Simulation summary

| Compound | Space group | Case | Method | Remark | Result |
|---|---|---|---|---|---|
| rearranged form of amorphous Si3N4 with NH2 and NH | - | one impact of a neutral 25 eV Ar atom, incident along the normal, on a line that passes 1.32 Å from N 3.1 Å below the top and 1.86 Å from N 2.8 Å below the top, slab at 0 K, at the moment of the greatest force on the projectile | r²SCAN+rVV10 on r²SCAN geometries | not checked against measurements; one trajectory, not a mean; a learned potential made the glass | potential energy referenced to the undisturbed surface and a distant projectile 13.69 eV |
| amorphous SiO2 | - | reaction Si-O + CH3OH → Si-OCH3 + H-O of one molecule with one Si-O bond, at one 1.63 Å bond picked for a low transition state, with the attacked Si bonded to 4 O, and the leaving O to 2 Si at an angle of 125° to the bond | PBE0-D3(BJ) on r²SCAN+rVV10 geometries | not checked against measurements; a learned potential made the glass | energy of the unreacted molecule adjacent to the bond vs. the isolated molecule and guest-free glass -0.18 eV |
| splitting of adsorbed CCHC into adsorbed CCC and one hydrogen adatom on the silicon-terminated (210) face of TiSi (axis lengths b < c < a) | - | - | harmonic transition-state theory on optB88-vdW//rev-vdW-DF2 | the same calculation in rev-vdW-DF2 missed its lab check on barriers | decadic logarithm of the forward rate coefficient in s⁻¹ at 200 °C -2.5; decadic logarithm of the forward rate coefficient in s⁻¹ at 300 °C 0.2; decadic logarithm of the forward rate coefficient in s⁻¹ at 400 °C 2.2; base-10 logarithm of the per-site reverse rate constant in s⁻¹ at 300 °C and unit coverages 3.8 |
| gaseous iodoethane (EtI) | - | C atom (bonded to 3 H and C), gas phase, single molecule | r²SCAN ΔSCF on r²SCAN+rVV10 geometries | - | C 1s binding energy (referenced to the vacuum level, calibrated to one measured line) 291.10 eV; XPS chemical shift of C 1s vs. C bonded to 4 H in CH4(g) 0.26 eV; initial-state term of ΔEB(C 1s) relative to C attached to 4 H in CH4 gas 0.86 eV; core-hole screening part of the C 1s CLS relative to C coordinated to 4 H in an isolated CH4 molecule -0.60 eV |
| TiO2 (amorphous) | - | one H2 molecule, lowest-energy solute site in one amorphous cell, centred 2.57 Å from the nearest atom of the solute-free host, minimum solute–host separation r(H–O) = 2.33 Å | r²SCAN on r²SCAN+rVV10 geometries | not checked against measurements; a learned potential made the glass | binding energy of the dissolved species in the host (free gas as zero, negative if bound) 0.11 eV |
| the reaction SiH3F* → SiH2F* + H* on Si-terminated hexagonal MoSi2(10-11) | - | - | optB88-vdW//rev-vdW-DF2 | the same calculation in rev-vdW-DF2 missed its lab check; the saddle is mainly another motion than the bond's breaking | activation barrier relative to the adsorbed reactant 0.27 eV; Ea,app (from the gas-phase reactant) -0.04 eV |
| amorphous mixed oxide of indium, gallium and zinc in the atomic proportions 1:3:2 | - | O atom (neighbours Ga at 1.85 Å (which has 4 O), Ga at 1.89 Å (4 O), Zn at 1.98 Å (4 O)), defect-free, melt-quenched sample 1 | LAK ΔSCF on r²SCAN geometries | not checked against measurements; a learned potential made the glass | XPS chemical shift ΔEb of the O 1s level relative to its mean in the defect-free film 0.12 eV |
| cubic copper | Fm-3m | vacancy-assisted nickel migration, Cu-site substitutional–vacancy pair, vacancy also on the Cu site | RPBE on r²SCAN geometries | not checked against measurements | migration barrier in all three dimensions 0.99 eV; energy of the highest solute–vacancy exchange transition state above the lowest-energy solute–vacancy pair 0.99 eV; vacancy–solute binding energy, positive for attraction 0.00 eV |